DFT results

Compound  Space group  Method  Result
K3YTe2O9  P63/mmc  r2SCAN meta-GGA  V$_{zz}$(Y) 1.18 ×10²¹ V/m²; asymmetry parameter of the electric field gradient at Y 0.00; V$_{zz}$(Te) 2.30 ×10²¹ V/m²; asymmetry parameter of the electric field gradient at Te 0.00
Rb2ZnPd3F12  C2/m  r2SCAN meta-GGA  V$_{zz}$(Rb) 1.07 ×10²¹ V/m²; asymmetry parameter of the electric field gradient at Rb 0.54; size of the Rb NMR quadrupolar coupling C$_{Q}$ 3.44 MHz; highest Rb NQR frequency 1.80 MHz; V$_{zz}$(Zn) 3.36 ×10²¹ V/m²; asymmetry parameter of the electric field gradient at Zn 0.20
Cs$_{2}$NpTe$_{3}$  Cmcm  r2SCAN+rVV10  V$_{zz}$(Cs) 4.60 ×10²¹ V/m²; asymmetry parameter of the electric field gradient at Cs 0.01; size of the Cs NMR quadrupolar coupling C$_{Q}$ 0.382 MHz; highest Cs NQR frequency 0.082 MHz
Ag$_{2}$PuCl$_{6}$  P4$_{2}$/mnm  r2SCAN+U  V$_{zz}$(Ag) 0.46 ×10²¹ V/m²; asymmetry parameter of the electric field gradient at Ag 0.35
Cu4Zn  C2/m  r2SCAN meta-GGA  V$_{zz}$(Zn) 1.33 ×10²¹ V/m²; asymmetry parameter of the electric field gradient at Zn 0.10; size of the Zn NMR quadrupolar coupling C$_{Q}$ 3.92 MHz; highest Zn NQR frequency 1.17 MHz
RbNaPaS$_{3}$  P2$_{1}$/m  r2SCAN+rVV10  V$_{zz}$(Rb) -6.28 ×10²¹ V/m²; asymmetry parameter of the electric field gradient at Rb 0.19; size of the Rb NMR quadrupolar coupling C$_{Q}$ 20.3 MHz; highest Rb NQR frequency 10.2 MHz; V$_{zz}$(Na) 0.52 ×10²¹ V/m²; asymmetry parameter of the electric field gradient at Na 0.57
K$_{3}$Ce$_{3}$GeS$_{8}$  R$\bar{3}$m  r2SCAN+rVV10  V$_{zz}$(K) -1.57 ×10²¹ V/m²; asymmetry parameter of the electric field gradient at K 0.32; size of the K NMR quadrupolar coupling C$_{Q}$ 2.29 MHz; highest K NQR frequency 1.17 MHz; V$_{zz}$(Ge) -1.38 ×10²¹ V/m²; asymmetry parameter of the electric field gradient at Ge 0.00
BaZn2F7  Cmmm  r2SCAN meta-GGA  V$_{zz}$(Ba) 11.6 ×10²¹ V/m²; asymmetry parameter of the electric field gradient at Ba 0.82; size of the Ba NMR quadrupolar coupling C$_{Q}$ 66.3 MHz; highest Ba NQR frequency 36.6 MHz; V$_{zz}$(Zn) 1.18 ×10²¹ V/m²; asymmetry parameter of the electric field gradient at Zn 0.87
MgHf$_{3}$Pd$_{12}$  P4/mmm  r2SCAN meta-GGA  V$_{zz}$(Mg) 0.22 ×10²¹ V/m²; asymmetry parameter of the electric field gradient at Mg 0.00; size of the Mg NMR quadrupolar coupling C$_{Q}$ 1.08 MHz; highest Mg NQR frequency 0.324 MHz
MgAg$_{6}$In$_{5}$  C2/m  r2SCAN meta-GGA  V$_{zz}$(Mg) -1.04 ×10²¹ V/m²; asymmetry parameter of the electric field gradient at Mg 0.36; size of the Mg NMR quadrupolar coupling C$_{Q}$ 5.01 MHz; highest Mg NQR frequency 1.47 MHz
YMnInS$_{3}$  Cmcm  r2SCAN meta-GGA  V$_{zz}$(Y) 4.91 ×10²¹ V/m²; asymmetry parameter of the electric field gradient at Y 0.41; V$_{zz}$(Mn) -4.44 ×10²¹ V/m²; asymmetry parameter of the electric field gradient at Mn 0.27; size of the Mn NMR quadrupolar coupling C$_{Q}$ 35.4 MHz; highest Mn NQR frequency 10.5 MHz
CsAuI$_{2}$  C2/m  r2SCAN+rVV10  V$_{zz}$(Cs) 5.08 ×10²¹ V/m²; asymmetry parameter of the electric field gradient at Cs 0.46; size of the Cs NMR quadrupolar coupling C$_{Q}$ 0.421 MHz; highest Cs NQR frequency 0.088 MHz; V$_{zz}$(I) 51.8 ×10²¹ V/m²; asymmetry parameter of the electric field gradient at I 0.06
Ca$_{2}$CoSi  Fmm2  r2SCAN+rVV10  V$_{zz}$(Ca) -0.45 ×10²¹ V/m²; asymmetry parameter of the electric field gradient at Ca 0.38; size of the Ca NMR quadrupolar coupling C$_{Q}$ 0.445 MHz; highest Ca NQR frequency 0.094 MHz; V$_{zz}$(Co) 2.76 ×10²¹ V/m²; asymmetry parameter of the electric field gradient at Co 0.53
K$_{2}$ZrI$_{4}$Cl$_{2}$  C2/m  r2SCAN+rVV10  V$_{zz}$(Cl) 3.83 ×10²¹ V/m²; asymmetry parameter of the electric field gradient at Cl 0.01; size of the Cl NMR quadrupolar coupling C$_{Q}$ 7.57 MHz; highest Cl NQR frequency 3.79 MHz
CsLi$_{3}$Ca$_{4}$Br$_{12}$  Im$\bar{3}$  r2SCAN+rVV10  V$_{zz}$(Cs) 0.00 ×10²¹ V/m²; V$_{zz}$(Li) 0.184 ×10²¹ V/m²; asymmetry parameter of the electric field gradient at Li 0.07; size of the Li NMR quadrupolar coupling C$_{Q}$ 0.178 MHz; highest Li NQR frequency 0.089 MHz; V$_{zz}$(Ca) 0.39 ×10²¹ V/m²
ScRhF6  R-3  r2SCAN meta-GGA  V$_{zz}$(F) 15.0 ×10²¹ V/m²; asymmetry parameter of the electric field gradient at F 0.14
NaSn$_{2}$MoF$_{8}$  P$\bar{1}$  r2SCAN+U  V$_{zz}$(Mo) 5.72 ×10²¹ V/m²; asymmetry parameter of the electric field gradient at Mo 0.80; size of the Mo NMR quadrupolar coupling C$_{Q}$ 3.05 MHz; highest Mo NQR frequency 0.832 MHz
BaAgAl$_{2}$Sn  I4mm  r2SCAN meta-GGA  V$_{zz}$(Al) 1.76 ×10²¹ V/m²; asymmetry parameter of the electric field gradient at Al 0.93; size of the Al NMR quadrupolar coupling C$_{Q}$ 6.23 MHz; highest Al NQR frequency 1.67 MHz; V$_{zz}$(Sn) -3.19 ×10²¹ V/m²; asymmetry parameter of the electric field gradient at Sn 0.00
CsNaAgI3  P21/m  r2SCAN+rVV10  V$_{zz}$(Cs) -3.42 ×10²¹ V/m²; asymmetry parameter of the electric field gradient at Cs 0.17; size of the Cs NMR quadrupolar coupling C$_{Q}$ 0.284 MHz; highest Cs NQR frequency 0.061 MHz; V$_{zz}$(Na) 0.14 ×10²¹ V/m²; asymmetry parameter of the electric field gradient at Na 0.65
CaS$_{2}$O$_{3}$·6H$_{2}$O  P$\bar{1}$  r2SCAN+rVV10  V$_{zz}$(Ca) 1.40 ×10²¹ V/m²; asymmetry parameter of the electric field gradient at Ca 0.65; size of the Ca NMR quadrupolar coupling C$_{Q}$ 1.38 MHz; highest Ca NQR frequency 0.283 MHz
MgAl$_{2}$Te$_{3}$Se  P1  r2SCAN+rVV10  V$_{zz}$(Mg) 0.46 ×10²¹ V/m²; asymmetry parameter of the electric field gradient at Mg 0.83; size of the Mg NMR quadrupolar coupling C$_{Q}$ 2.21 MHz; highest Mg NQR frequency 0.601 MHz; V$_{zz}$(Se) -15.1 ×10²¹ V/m²; asymmetry parameter of the electric field gradient at Se 0.78
W$_{2}$Ru$_{5}$GaB$_{2}$  P4/mbm  r2SCAN meta-GGA  V$_{zz}$(B) 0.29 ×10²¹ V/m²; asymmetry parameter of the electric field gradient at B 0.86; size of the B NMR quadrupolar coupling C$_{Q}$ 0.287 MHz; highest B NQR frequency 0.160 MHz
Mo$_{5}$C$_{2}$  C2/c  r2SCAN meta-GGA  V$_{zz}$(C) -0.14 ×10²¹ V/m²; asymmetry parameter of the electric field gradient at C 0.78
AgIn$_{3}$Sn$_{2}$Se$_{8}$  R3m  r2SCAN+rVV10  V$_{zz}$(Ag) -0.84 ×10²¹ V/m²; asymmetry parameter of the electric field gradient at Ag 0.00; V$_{zz}$(In) -1.56 ×10²¹ V/m²; asymmetry parameter of the electric field gradient at In 0.82; size of the In NMR quadrupolar coupling C$_{Q}$ 29.1 MHz; highest In NQR frequency 4.58 MHz